Calculated properties

- Pd₆Pt₂Ag (space group Immm): r2SCAN+SOC mean density of states in a window of roughly ±0.4 eV centred on E_F 1.353 states/eV per atom
- La₃GeSe₂ (space group C2/m): PBEsol mean density of states in a window of roughly ±0.4 eV centred on E_F 0.386 states/eV per atom